Simulation summary

compound, symmetry, method, mean Bader basin volume (Ba) [Å³], mean Bader basin volume (Sr) [Å³], mean Bader basin volume (Yb) [Å³], mean Bader basin volume (Re) [Å³], mean Bader basin volume (O) [Å³]
Ba3SrYb2Re2O12, #8, r²SCAN, 22.3, 17.5, 12.0, 9.8, 13.3